SevenNet-0 (machine-learned potential) gives Ba2ScO4 (I4/mmm, No. 139) (remark: without LO-TO splitting) a top zone-centre optical mode of 430 cm-1.
r²SCAN predicts that FrRbAg2Te2 (P-3m1, No. 164) (remark: without LO-TO splitting) has a top zone-centre optical mode of 128 cm-1.
PET-OMat-S (machine-learned potential) gives LaPt4Zn2 (I4/mmm, No. 139) (remark: without LO-TO splitting) a top zone-centre optical mode of 197 cm-1.
GGA-PBEsol predicts that TaMo5 (Cmmm, No. 65) (remark: without LO-TO splitting) has a top zone-centre optical mode of 262 cm-1.